First-principles data

formula  space group  system  method  remark  result
aluminum(III) oxide  R-3c, #167  corundum lattice, sheared along [0-111] on the (01-12) plane, remaining stresses kept at zero  HSE06 on r2SCAN geometries  the same calculation in r2SCAN missed its lab check  ideal shear strength τ_max (estimated at the strain where the r2SCAN stress peaks) 29.9 GPa
phosphosilicate glass with one P to eight Si (modelled as Si32P4O74)  -  reaction Si-O + H2O → Si-OH + H-O of one molecule with one Si-O bond, at one 1.62 Å bond picked as typical, with the attacked Si bonded to 4 O, and the leaving O to 2 Si at an angle of 137° to the bond  PBE0-D3(BJ) on r2SCAN+rVV10 geometries  not checked against measurements; the glass is a bond-switching model; includes a lasting rearrangement of the glass  energy of the pre-reaction complex relative to the gas-phase molecule and the bare glass -0.38 eV
otherwise H-covered Si(110)  -  band of the Si-Si stretch of SiH3 bonded to Si (mixed with the Ge-Si stretch of SiH2 bonded to Ge and Si; one mode per cell) at the reacting site after the step Si2H6(g) → Si2H5* + H* (at two bonded surface atoms (bare Ge and bare Ge)), 1.3 nm² cell  rev-vdW-DF2  not checked against measurements; the product may have lower forms  IR band intensity per simulation cell (electric field along the surface normal) 0.9 km/mol
zinc-blende gallium(III) antimonide  -  Al incorporated on the Ga sublattice, using elemental reference phases for the atomic chemical potentials  rev-vdW-DF2 with HSE06 band edges  an unsure finite-size correction; not checked against measurements  defect formation enthalpy with the Fermi energy at midgap -0.06 eV; energetically most favorable charge state, Fermi level halfway between VBM and CBM 0.00 e